DFT results

We ran r²SCAN+rVV10//rev-vdW-DF2 on OH(ads) on Ir(211) precovered with cyclopentadienyl (Cp) groups at 1.6 per nm² (A = 1.82 nm²) (remark: the same calculation in rev-vdW-DF2 missed its lab check on clean surfaces) and found that its energy of formation from H2O(g) and H2(g) is -0.71 eV.
We ran r²SCAN+rVV10 on F/ZrN(100) with 4.8 F atoms nm⁻² adsorbed on the originally clean surface (cell area 0.84 nm²) and found that its mean net atomic charge (Bader) before modification, surface Zr that gains 1 added F neighbors is 1.99 e, its mean Bader charge of surface Zr bonded to 1 added F, after modification is 2.35 e, its avg. Zr-N back bond length, surface before modification, intact bonds, surface Zr with 1 added F is 2.268 Å and its mean d(Zr–N) of intact back bonds, post-modification, surface Zr with 1 added F is 2.325 Å.
We ran RPBE on an isolated Bi adatom on the clean (010) surface of NiSi (space group Pnma, shortest axis b) (remark: the same calculation in r2SCAN+rVV10 missed its lab check on barriers; the thin slab distorts; the surface is metastable, as it has a lower form) and found that its hopping diffusion barrier along the second easiest direction is 0.636 eV.
We ran transition-state theory on r²SCAN+rVV10 on the reaction Si-N + H2S → Si-SH + H-N of one molecule with one Si-N bond in a-SiOCN containing 11 at.% H (Si40O40N18C10H14 cell) (at one 1.74 Å bond picked for a low transition state, with the attacked Si bonded to 1 O, 1 N and 2 C, and the leaving N to 1 H and 2 Si at angles of 113° and 121° to the bond) (remark: not checked against measurements; the glass is a bond-switching model; rough, as the saddle's unstable mode wasn't resolved; the attacked bond doesn't fully break; no tunnelling or back reaction) and found that its log₁₀ A (pre-exponential factor A in s⁻¹, with zero-point correction, 900 °C) is 11.9.
When ZnTe (F-43m) with a substitutional gallium concentration of 1.1×10²¹ cm⁻³ (6.25% of the zinc sublattice) (ordered doping with neutral centers, lattice parameters constrained to undoped r2SCAN+rVV10 values, excluding spin-orbit coupling) is calculated with TASK on r²SCAN geometries (remark: not checked against measurements), the magnetic moment per impurity atom is 1 Bohr magnetons, the magnetisation projected onto the Ga atom is 0.32 Bohr magnetons and the magnetic moment on the atoms neighboring Ga is 0.38 Bohr magnetons.
When near-interface V_O in an Al2O3/SiO2/Si(001) heterostructure (0.9 Å deep in a-SiO2 on the lower Si(001) face, interface 4, 2 Si neighbours) is calculated with r²SCAN (remark: one site in one model; one charge is only metastable; includes a wider rearrangement of the stack; not converged with the cell's size; the same calculation in HSE06 missed its lab check), the +1/0 trap level above the silicon valence band edge is -2.19 eV.
When the reaction 1/2 Cl2(g) → Cl(surface) on initially bare CoSi2(111), ending in a Si-Co-Si trilayer, after adsorbing 12.8 Cl per nm² (1.10 nm² cell) is calculated with r²SCAN+rVV10 (remark: not checked against measurements; a rebuilt layer, which a real surface needn't reach), the mean reaction energy between zero coverage and this coverage is -1.89 eV and the mean differential reaction energy over the coverage step from 8.2 per nm² to this coverage is -1.03 eV.
When a recoiling Hf atom in hafnium oxide HfO2 (monoclinic baddeleyite, a < b < c, β = 99°, bonded to 7 O, 192-atom supercell at 0 K, recoil along [-1 -0.09 0.02], 47° from pointing at a bonded neighbour, impact parameter 0.8 Å to the O atom 3.5 Å ahead) is calculated with r²SCAN molecular dynamics, the maximum displacement of the primary knock-on atom after a recoil of 11.9 eV is 1.58 Å, the maximum displacement of the primary knock-on atom after a recoil of 14.3 eV is 1.98 Å, the maximum displacement of the primary knock-on atom after a recoil of 17.2 eV is 2.39 Å, the maximum displacement of the primary knock-on atom after a recoil of 20.6 eV is 2.66 Å, the maximum displacement of the primary knock-on atom after a recoil of 24.8 eV is 2.91 Å and the maximum displacement of the primary knock-on atom after a recoil of 29.7 eV is 3.16 Å.